Computed values

Si (silicon), substitutional Te atom, charge +1, spin 1/2, about Td symmetry, nucleus: Te with 4 Si at 2.64 to 2.65 Å, part of the defect, 2.64 Å from the atom with the most spin
functional: DD-PBE0 on HSE06 geometries
remark: probably depends on the cell's size; sensitive to the k-mesh
net spin within the atom's Voronoi cell: 0.020 electrons